First-principles data

- Ni3Si (Pm-3m), interstitial Pd (Pd_i) diffusion: r2SCAN (remark: not checked against measurements) 3D migration barrier 1.47 eV, dissolution energy of Pd at the rate-limiting saddle point (reference: bulk palladium) 5.41 eV
- Ta4N5 (I4/m), interstitial La (La_i) diffusion: r2SCAN (remark: not checked against measurements; a lower path may be missing) activation energy for migration in the [001] direction 5.14 eV, upper-bound activation energy for migration in three dimensions 5.38 eV, dissolution energy of La at the rate-limiting saddle point (reference: bulk lanthanum) 7.73 eV